perovskite-phase BaTiO3 with 2 niobium substituted for titanium and 1 barium vacancy for every 8 formula units, lowest-energy config. found, stress = 0, SG Cm, pseudocubic a ≤ b ≤ c
functional: r2SCAN+rVV10
remark: not checked against measurements
lattice constant a: 4.008 Å
lattice constant b: 4.008 Å
lattice constant c: 4.011 Å
volume per formula unit: 64.44 Å³
mean bond angle at the anions that join octahedra: 173.7 degrees
largest deviation of a cell angle from 90°: 0.2 degrees

gas-phase dissociation 2-C5F8 → CF3CCCF2 + CF3, parent molecule: octafluoro-2-pentyne
functional: r2SCAN-D4//ωB97X-D3(BJ)
remark: not checked against measurements
bond dissociation energy at 0 K: 3.11 eV

low-density a-InGaZnO4 model with ρ = 5.24 g·cm⁻³, O atom (bonded to 1 In, 1 Ga and 1 Zn; 4.00 Å from the defect) at interstitial H (charge -1; as a hydroxyl; nearest metals Zn at 2.5 Å, In at 2.7 Å, Zn at 2.7 Å, Ga at 3.0 Å and Zn at 3.2 Å)
functional: LAK on r2SCAN geometries
remark: such values missed their lab check; a learned potential made the glass; metals trap two of the electrons, and in HSE06 such forms are almost never as stable as charge +1; includes a lasting rearrangement of the glass
quadrupole coupling C_Q of ¹⁷O: 4.11 MHz

dissociation of adsorbed H2 into 2 adsorbed H atoms on Mo(111)
functional: r2SCAN+rVV10//rev-vdW-DF2
remark: not checked against measurements
reaction energy (each species adsorbed separately): -1.05 eV

clean W(110), bis(cyclopentadienyl)dimethylhafnium adsorbed on a full inhibitor layer of butanal (bound by butanal → C4H7O* + ½ H2; 4.0 per nm²), in-plane cell area 1.48 nm²
functional: transition-state theory on optB88-vdW//r2SCAN+rVV10
remark: not checked against measurements; with estimated vibrations
log10 of the rate constant of molecular desorption in s⁻¹ (150 °C): 11.4
log10 of the rate constant of molecular desorption in s⁻¹ (250 °C): 12.7

the reaction CHCCHC* → 2 CHC* on Ru(10-15)
functional: rev-vdW-DF2
remark: not checked against measurements
reaction energy (each species adsorbed separately): -1.03 eV

intermediate in the aqueous cleavage of the Ti-N bond of Ti(OOH)(OH)2-NHTi(OH)3 (a cluster model of titanium nitride in peroxide) by HF with H3O⁺, 3 further explicit waters, etchant at 1 mol/L, its parts already together, a path on which the metal first binds the new group; at this point: with the bond whole and a new group other than water on the metal
functional: B3LYP-D4/C-PCM
Ti-N distance (bond to the leaving group): 2.224 Å
Ti-F distance (new bond): 1.843 Å
angle between the new bond and the bond to the leaving group: 170 degrees

layered hexagonal GaN doped with 16.7 cat% Y, held flat, lattice-matched in plane to wurtzite (0001), biaxially strained by -3%, one SQS supercell (Ga40Y8N48)
functional: DFT (LDA)
remark: not checked against measurements
energy relative to the wurtzite film: 547.4 meV per formula unit